With LAK on r2SCAN geometries, we obtain for a Zn atom (bonded to 5 O; 2.76 Å from the defect) at interstitial H (charge -1; as a hydroxyl; nearest metals Ga at 2.4 Å, Ga at 2.5 Å, Zn at 2.8 Å, Ga at 2.9 Å and Ga at 3.1 Å) in non-crystalline InGaZnO₄ (remark: such values missed their lab check; a learned potential made the glass; metals trap two of the electrons, and in HSE06 such forms are almost never as stable as charge +1) a ⁶⁷Zn NMR quadrupolar coupling parameter C_Q of 9.4 MHz.